hexagonal TaN (tantalum(III) nitride) (P-6m2), cleavage along a (10-10) plane doped with C at N sites, WC-type structure, 2.95 C per nm² or 1 per 4 primitive cells of the plane, neutral cell, cut between atomic planes 1.70 Å apart, with N outermost on one side and Ta on the other; r2SCAN (remark: r2SCAN probably overstates the clean faces' magnetism; the guest affects this cut only indirectly); tensile stress across the cleavage plane when rigidly opened by 0.25 Å: 45.5 GPa; tensile stress across the cleavage plane when rigidly opened by 0.45 Å: 56.1 GPa; tensile stress across the cleavage plane when rigidly opened by 0.52 Å: 56.8 GPa; tensile stress across the cleavage plane when rigidly opened by 0.65 Å: 55.5 GPa; tensile stress across the cleavage plane when rigidly opened by 0.9 Å: 47.4 GPa; tensile stress across the cleavage plane when rigidly opened by 1.4 Å: 13.9 GPa
Ga2O3 (C2/m), cleavage on the (101) plane, β-gallia-type structure, axes b < c < a, β = 104°, a corrugated cut whose sides interlock by 1.27 Å, with Ga outermost on both sides; r2SCAN (remark: this cut was chosen for its relaxed work, and a flat one may break fewer bonds); tensile stress across the cleavage plane when rigidly opened by 0.15 Å: 30.4 GPa; tensile stress across the cleavage plane when rigidly opened by 0.3 Å: 42.7 GPa; tensile stress across the cleavage plane when rigidly opened by 0.45 Å: 44.8 GPa; tensile stress across the cleavage plane when rigidly opened by 0.6 Å: 43.1 GPa; tensile stress across the cleavage plane when rigidly opened by 0.8 Å: 37.0 GPa; tensile stress across the cleavage plane when rigidly opened by 1.05 Å: 28.4 GPa
tetragonal MoSi2 (moly disilicide) (I4/mmm), cleavage along a (001) plane doped with N at Si sites, C11b structure, 2.44 N per nm² or 1 per 4 primitive cells of the plane, neutral cell, cut between atomic planes 1.33 Å apart, with Si outermost on both sides; r2SCAN; tensile stress across the cleavage plane when rigidly opened by 0.25 Å: 22.7 GPa; tensile stress across the cleavage plane when rigidly opened by 0.45 Å: 28.7 GPa; tensile stress across the cleavage plane when rigidly opened by 0.57 Å: 29.5 GPa; tensile stress across the cleavage plane when rigidly opened by 0.65 Å: 29.2 GPa; tensile stress across the cleavage plane when rigidly opened by 0.9 Å: 25.8 GPa; tensile stress across the cleavage plane when rigidly opened by 1.4 Å: 14.7 GPa
orthorhombic Mo2C (molybdenum hemicarbide) (Pbcn), (100) cleavage, ζ-Fe2N-type structure, axes a < c < b, a cut that shares one atomic plane's atoms between the two sides, with C outermost on both sides; r2SCAN (remark: this cut was chosen for its relaxed work, and a flat one may break fewer bonds); tensile stress across the cleavage plane when rigidly opened by 1.4 Å: 27.8 GPa; tensile stress across the cleavage plane when rigidly opened by 1.9 Å: 13.0 GPa; tensile stress across the cleavage plane when rigidly opened by 2.6 Å: 3.89 GPa; tensile stress across the cleavage plane when rigidly opened by 3.6 Å: 0.85 GPa